{"compound": "gaseous B(OMe)2", "system": "name: dimethoxoboron", "method": "PBE0-D3(BJ)//ωB97X-D3(BJ)", "remark": "not checked against measurements", "vertical IE [eV]": 7.97, "adiabatic ionization energy [eV]": 6.11, "vertical first electron affinity [eV]": 0.03, "electron affinity (adiabatic) [eV]": 0.31, "anion VDE [eV]": 0.66}
{"compound": "amorphous SiO2 with 4.1 OH per nm²", "system": "tetrakis(dimethylamido)hafnium adsorbed on a full inhibitor layer of 1,2,4-triazole (bound by triazole + OH* → C2H2N3* + H2O; 3.4 per nm²), less one molecule per cell,, 1.45 nm² cell", "method": "r2SCAN+rVV10", "remark": "one patch of a glass that a learned potential made; the slab has a lower form", "d(Hf_mol···N_inh), shortest [Å]": 2.54, "vertical distance of the precursor's Hf above the undisturbed layer's highest heavy atom [Å]": 0.6, "q_Bader of the adsorbed molecule [e]": 0.02}
{"compound": "alpha-Al2O3", "system": "hydrogen-lanthanum pair (H_i–La_Al), charge +1, C1 symmetry, local vibrational mode: the highest of 2, mainly a stretch of O-H", "method": "DFT (r2SCAN)", "kinetic energy distribution (KED) fraction for the H atom in the defect": 0.94, "fractional contribution to the kinetic energy of the mode from one oxygen atom located 0.98 Å from the defect hydrogen": 0.06, "angle between the c axis and the displacement of the defect H atom [deg]": 39}
{"compound": "AlCl3 adsorbed on bare wurtzite ZnO(10-10)", "system": "coverage 0.75 per nm², intact", "method": "RPBE-D3//r2SCAN+rVV10", "remark": "not checked against measurements; counts from the monomer, though the vapour can be largely dimers", "E_ad (negative values indicate attraction to the surface) [eV]": -3.39}
{"compound": "dissociation of adsorbed C2H2 into 2 adsorbed CH on the Al/Co-terminated CoAl(110) surface", "method": "optB88-vdW//rev-vdW-DF2", "remark": "the same calculation in rev-vdW-DF2 missed its lab check", "E_TS − E_IS, with the adsorbed reactant as initial state [eV]": 1.58, "saddle-point energy with respect to the gaseous reactant [eV]": -1.32}
{"compound": "Co at the hcp Ru Σ13 (31-40)[0001] symmetric tilt boundary", "system": "one impurity atom per 0.83 nm²", "method": "DFT (r2SCAN)", "remark": "not checked against measurements; the host has moments that may be an artifact", "surface segregation energy from a substitutional site in bulk Ru, solute at its most stable site on either fracture surface (negative if bound) [eV]": -0.85}
{"compound": "amorphous InGaZnO4 (a-InGaZnO4)", "system": "O atom (bonded to 1 In, 1 Ga and 1 Zn; 2.78 Å from the defect) at interstitial H (charge +1; as a hydroxyl; nearest metals Zn at 2.5 Å, Zn at 2.5 Å, In at 2.6 Å, Zn at 2.7 Å and Ga at 3.1 Å)", "method": "HSE06 on r2SCAN geometries", "remark": "such values missed their lab check; a learned potential made the glass; includes a lasting rearrangement of the glass", "C_Q(¹⁷O) [MHz]": 4.98}
{"compound": "H-covered Si0.5Ge0.5(100)-(2×1) in which both atoms of every dimer carry one H each", "system": "reaction Ge-H* + HfCl4 → Ge-HfCl3* + HCl, lateral cell area 1.22 nm², under 10 Pa of gas", "method": "transition-state theory on optB88-vdW//r2SCAN+rVV10", "remark": "r2SCAN+rVV10 missed its lab check on sticking probabilities; one random arrangement of the alloy; with estimated vibrations", "log10 of the net rate per site in s⁻¹ at 150 °C, ignoring competing reactions": -9.8, "log10 of the net rate per site in s⁻¹ at 250 °C, ignoring competing reactions": -7.8, "log10 of the net rate per site in s⁻¹ at 350 °C, ignoring competing reactions": -6.5, "log10 of the net rate per site in s⁻¹ at 450 °C, ignoring competing reactions": -5.4}
{"compound": "F-covered 4H-SiC(0001) with one adatom bound to each topmost Si", "system": "etch step (*C)3SiF + H(g) → (*C)2SiHF + *C• (H• breaking the Si-C back bond, from the Si side), 0.98 nm² surface cell", "method": "r2SCAN+rVV10", "remark": "on the hexagonally stacked one of this polytype's two terraces", "ΔE_ZPE, adsorbed reactant to TS [eV]": 0.10, "ZPE(TS) − ZPE(separated reactants) [eV]": 0.12, "ZPE correction to the reactant adsorption energy [eV]": 0.02, "ZPE correction to the reaction energy (separated reactants → product) [eV]": 0.20}
{"compound": "beta-Ga2O3", "system": "gallium-site zirconium (Zr_Ga), octahedral Ga site, +1 charge state, free-carrier scattering neglected, defect concentration 1×10²⁰ cm⁻³, directionally averaged", "method": "HSE06 (partly with r2SCAN force constants) + T-matrix and Boltzmann transport", "remark": "the same calculation in r2SCAN missed its lab check on dopants that give free carriers; the defect's scattering is probably a little low; probably a little high, from the phonon mesh", "lattice thermal conductivity suppression (1 − κ_L/κ_L,0) at 300 K [%]": 10, "added lattice thermal resistivity Δ(1/κ_L) at 300 K [m K/kW]": 7.2}
{"compound": "gaseous Ge(SiH3)4⁻", "system": "doublet, anion of: tetrakis(silyl)germane", "method": "ωB97X-D3(BJ)", "zero-point energy [eV]": 2.636}
{"compound": "isolated system of one neutral chlorine atom and one neutral rhodium atom", "system": "spin treatment: unrestricted, state: lowest found", "method": "scalar-relativistic r2SCAN", "expectation value of S² at a separation of 0.25 Å": 2.02, "expectation value of S² at a separation of 0.3 Å": 6.02, "expectation value of S² at a separation of 0.35 Å": 2.20, "expectation value of S² at a separation of 0.4 Å": 0.00, "expectation value of S² at a separation of 0.45 Å": 0.00, "expectation value of S² at a separation of 0.5 Å": 0.00}
{"compound": "amorphous In-Ga-Zn oxide (In:Ga:Zn = 1:3:6)", "system": "O atom (bonded to 1 Ga and 3 Zn at 1.84 to 2.04 Å), defect-free, quenched sample 1", "method": "HSE06 on r2SCAN geometries", "remark": "such values missed their lab check; a learned potential made the glass", "C_Q(¹⁷O) [MHz]": -2.42}
{"compound": "tBuNH2 adsorbed on amorphous HfO2 with 6.7 OH per nm²", "system": "molecularly adsorbed at 0.84 per nm²", "method": "r2SCAN+rVV10", "remark": "one small patch, and a learned potential made the glass", "substrate deformation energy E_def,sub [eV]": 0.26, "energy cost of distorting the adsorbate from its free geometry to its adsorbed geometry [eV]": 0.05, "interaction energy of adsorbate and substrate frozen in their adsorbed geometries [eV]": -1.69, "dispersion component of the adsorption energy from the nonlocal correlation functional [eV]": -0.48}
{"compound": "pristine Cu(111)", "system": "N atom (in C2H6N; bonded to 2 C, and to 2 Cu of the surface) of the adsorbed product of the step SiMe3* → SiMe2* + Me* (earlier: SiMe3(NMe2) dissociates at its bond to NMe2), θ = 1.14 nm⁻²", "method": "PBEsol ΔSCF on r2SCAN+rVV10 geometries", "remark": "its lab check passed, but had no case like this; the product may have lower forms", "N 1s BE (vs. E_F, one-point calibration to experiment) [eV]": 397.91}
{"compound": "CrSi2-type NbGe2", "system": "at the r2SCAN equilibrium geometry", "method": "PBEsol + Boltzmann transport with a constant mean free path", "remark": "the same calculation in r2SCAN missed its lab check", "low-field ordinary Hall constant at 295 K for a field applied along the a direction (positive if hole-like) [×10⁻¹⁰ m³/C]": 3.11, "low-field ordinary Hall coeff. (295 K, B ∥ c, n-type negative) [×10⁻¹⁰ m³/C]": 0.829, "ordinary R_H at 295 K (low-field limit, directional average, negative if electron-like) [×10⁻¹⁰ m³/C]": 2.35}